{"compound": "Br7 K3 Pu1", "space_group": "Cm", "method": "r²SCAN+rVV10 shifted to the HSE06 gap", "onset of direct absorption at 10 per μm [eV]": 1.26, "efficiency of an ideal solar cell 0.5 μm thick by direct absorption [%]": 23.7}
{"compound": "H1 Li3 Se1", "space_group": "Pm-3m", "method": "r²SCAN shifted to the HSE06 gap", "onset of direct absorption at 10 per μm [eV]": 5.14, "direct absorption at 589 nm [per μm]": 0.00, "efficiency of an ideal solar cell 0.5 μm thick by direct absorption [%]": 0.0}
{"compound": "BaNpO3", "space_group": "Pm-3m", "method": "r²SCAN shifted to the HSE06 gap", "onset of direct absorption at 10 per μm [eV]": 3.71, "direct absorption at 589 nm [per μm]": 0.00, "efficiency of an ideal solar cell 0.5 μm thick by direct absorption [%]": 0.7}
{"compound": "B1 LiBr", "method": "r²SCAN shifted to the HSE06 gap", "onset of direct absorption at 10 per μm [eV]": 6.89, "direct absorption at 589 nm [per μm]": 0.00, "efficiency of an ideal solar cell 0.5 μm thick by direct absorption [%]": 0.0}
{"compound": "AuPF6", "space_group": "Fm-3m", "method": "r²SCAN shifted to the HSE06 gap + spin-orbit coupling", "onset of direct absorption at 10 per μm [eV]": 7.64, "direct absorption at 589 nm [per μm]": 0.00, "efficiency of an ideal solar cell 0.5 μm thick by direct absorption [%]": 1.4}
{"compound": "H6 Ir1 K2 Na1", "space_group": "Fm-3m", "method": "r²SCAN shifted to the HSE06 gap", "onset of direct absorption at 10 per μm [eV]": 5.24, "direct absorption at 589 nm [per μm]": 0.00, "efficiency of an ideal solar cell 0.5 μm thick by direct absorption [%]": 0.0}
{"compound": "Ca1 F6 Si1", "space_group": "Fm-3m", "method": "r²SCAN shifted to the HSE06 gap", "onset of direct absorption at 10 per μm [eV]": 11.01, "direct absorption at 589 nm [per μm]": 0.00, "efficiency of an ideal solar cell 0.5 μm thick by direct absorption [%]": 0.0}
{"compound": "Cs2CuCmCl6", "space_group": "Fm-3m", "method": "r²SCAN+rVV10 shifted to the HSE06 gap", "onset of direct absorption at 10 per μm [eV]": 4.63, "direct absorption at 589 nm [per μm]": 0.00, "efficiency of an ideal solar cell 0.5 μm thick by direct absorption [%]": 0.0}
{"compound": "AlSnIrO6", "space_group": "P-31c", "method": "r²SCAN shifted to the HSE06 gap", "onset of direct absorption at 10 per μm [eV]": 1.00, "direct absorption at 589 nm [per μm]": 24, "efficiency of an ideal solar cell 0.5 μm thick by direct absorption [%]": 31.0}
{"compound": "Cl6 Sn1 Tl2", "space_group": "Fm-3m", "method": "r²SCAN+rVV10 shifted to the HSE06 gap", "onset of direct absorption at 10 per μm [eV]": 4.92, "direct absorption at 589 nm [per μm]": 0.00, "efficiency of an ideal solar cell 0.5 μm thick by direct absorption [%]": 0.0}
{"compound": "C3 O9 Rb2 Sr2", "space_group": "I213", "method": "r²SCAN shifted to the HSE06 gap", "onset of direct absorption at 10 per μm [eV]": 7.93, "direct absorption at 589 nm [per μm]": 0.00, "efficiency of an ideal solar cell 0.5 μm thick by direct absorption [%]": 0.0}
{"compound": "Fr2RbIrF6", "space_group": "Fm-3m", "method": "r²SCAN shifted to the HSE06 gap + spin-orbit coupling", "onset of direct absorption at 10 per μm [eV]": 8.65, "direct absorption at 589 nm [per μm]": 0.00, "efficiency of an ideal solar cell 0.5 μm thick by direct absorption [%]": 0.0}
{"compound": "Au2 F8 Pd1", "space_group": "C2/m", "method": "r²SCAN+rVV10 shifted to the HSE06 gap", "onset of direct absorption at 10 per μm [eV]": 1.56, "efficiency of an ideal solar cell 0.5 μm thick by direct absorption [%]": 27.9}
{"compound": "Ir1 Mg1 O6 Sr3", "space_group": "R-3c", "method": "r²SCAN shifted to the HSE06 gap", "onset of direct absorption at 10 per μm [eV]": 1.68, "efficiency of an ideal solar cell 0.5 μm thick by direct absorption [%]": 20.1}
{"compound": "Mn1 O4 S1", "space_group": "F-43m", "method": "r²SCAN+U shifted to the HSE06 gap", "onset of direct absorption at 10 per μm [eV]": 6.80, "direct absorption at 589 nm [per μm]": 0.00, "efficiency of an ideal solar cell 0.5 μm thick by direct absorption [%]": 0.0}
{"compound": "Br6 Cs2 Fe1 Pb1", "space_group": "Immm", "method": "r²SCAN+U+rVV10 shifted to the HSE06 gap", "onset of direct absorption at 10 per μm [eV]": 3.75, "direct absorption at 589 nm [per μm]": 0.00, "efficiency of an ideal solar cell 0.5 μm thick by direct absorption [%]": 1.7}
{"compound": "Mg1 O4 Rb1 V1", "space_group": "F-43m", "method": "r²SCAN shifted to the HSE06 gap", "onset of direct absorption at 10 per μm [eV]": 5.53, "direct absorption at 589 nm [per μm]": 0.00, "efficiency of an ideal solar cell 0.5 μm thick by direct absorption [%]": 0.0}
{"compound": "cubic K2LiAlF6", "space_group": "Fm-3m", "method": "r²SCAN shifted to the HSE06 gap", "onset of direct absorption at 10 per μm [eV]": 11.01, "direct absorption at 589 nm [per μm]": 0.00, "efficiency of an ideal solar cell 0.5 μm thick by direct absorption [%]": 0.0}
{"compound": "As1 Cl6 Cs2 K1", "space_group": "Fm-3m", "method": "r²SCAN+rVV10 shifted to the HSE06 gap", "onset of direct absorption at 10 per μm [eV]": 4.45, "direct absorption at 589 nm [per μm]": 0.00, "efficiency of an ideal solar cell 0.5 μm thick by direct absorption [%]": 0.0}
{"compound": "C9H8N3O5SV", "space_group": "P21/m", "method": "r²SCAN+rVV10 shifted to the HSE06 gap", "onset of direct absorption at 10 per μm [eV]": 1.43, "efficiency of an ideal solar cell 0.5 μm thick by direct absorption [%]": 32.6}
{"compound": "Ba2 Gd1 Np1 O6", "space_group": "Fm-3m", "method": "r²SCAN shifted to the HSE06 gap", "onset of direct absorption at 10 per μm [eV]": 5.31, "direct absorption at 589 nm [per μm]": 0.00, "efficiency of an ideal solar cell 0.5 μm thick by direct absorption [%]": 1.3}
{"compound": "Ba1 Cl3 Li1", "space_group": "Pm-3m", "method": "r²SCAN shifted to the HSE06 gap", "onset of direct absorption at 10 per μm [eV]": 6.77, "direct absorption at 589 nm [per μm]": 0.00, "efficiency of an ideal solar cell 0.5 μm thick by direct absorption [%]": 0.0}
{"compound": "Ag1 Dy1 F6 Fr2", "space_group": "Fm-3m", "method": "r²SCAN shifted to the HSE06 gap", "onset of direct absorption at 10 per μm [eV]": 7.91, "direct absorption at 589 nm [per μm]": 0.00, "efficiency of an ideal solar cell 0.5 μm thick by direct absorption [%]": 0.0}
{"compound": "Rb2LiLaCl6", "space_group": "Fm-3m", "method": "r²SCAN+rVV10 shifted to the HSE06 gap", "onset of direct absorption at 10 per μm [eV]": 6.60, "direct absorption at 589 nm [per μm]": 0.00, "efficiency of an ideal solar cell 0.5 μm thick by direct absorption [%]": 0.0}
{"compound": "ordered RbMg0.5Zn0.5F3", "space_group": "Fm-3m", "method": "r²SCAN shifted to the HSE06 gap", "onset of direct absorption at 10 per μm [eV]": 9.27, "direct absorption at 589 nm [per μm]": 0.00, "efficiency of an ideal solar cell 0.5 μm thick by direct absorption [%]": 0.0}
{"compound": "Ce1 Fr2 I6 Li1", "space_group": "Fm-3m", "method": "r²SCAN+U shifted to the HSE06 gap", "onset of direct absorption at 10 per μm [eV]": 5.82, "direct absorption at 589 nm [per μm]": 0.00, "efficiency of an ideal solar cell 0.5 μm thick by direct absorption [%]": 0.0}
{"compound": "Fr2NaTlF6", "space_group": "Fm-3m", "method": "r²SCAN shifted to the HSE06 gap + spin-orbit coupling", "onset of direct absorption at 10 per μm [eV]": 6.04, "direct absorption at 589 nm [per μm]": 0.00, "efficiency of an ideal solar cell 0.5 μm thick by direct absorption [%]": 0.0}
{"compound": "N2 Ni1 O6", "space_group": "Pa-3", "method": "r²SCAN+U shifted to the HSE06 gap", "onset of direct absorption at 10 per μm [eV]": 6.02, "direct absorption at 589 nm [per μm]": 0.00, "efficiency of an ideal solar cell 0.5 μm thick by direct absorption [%]": 0.0}
{"compound": "Ac1 O6 Pu1 Rb2", "space_group": "Fm-3m", "method": "r²SCAN shifted to the HSE06 gap", "onset of direct absorption at 10 per μm [eV]": 3.54, "direct absorption at 589 nm [per μm]": 0.00, "efficiency of an ideal solar cell 0.5 μm thick by direct absorption [%]": 1.6}
{"compound": "GaF3", "space_group": "Pm-3m", "method": "r²SCAN shifted to the HSE06 gap", "onset of direct absorption at 10 per μm [eV]": 8.39, "direct absorption at 589 nm [per μm]": 0.00, "efficiency of an ideal solar cell 0.5 μm thick by direct absorption [%]": 0.0}
{"compound": "ordered K1.5Na0.5TcO4", "space_group": "C2/m", "method": "r²SCAN shifted to the HSE06 gap", "onset of direct absorption at 10 per μm [eV]": 1.83, "efficiency of an ideal solar cell 0.5 μm thick by direct absorption [%]": 23.1}
{"compound": "antifluorite K2S", "method": "r²SCAN+rVV10 shifted to the HSE06 gap", "onset of direct absorption at 10 per μm [eV]": 4.10, "direct absorption at 589 nm [per μm]": 0.00, "efficiency of an ideal solar cell 0.5 μm thick by direct absorption [%]": 0.9}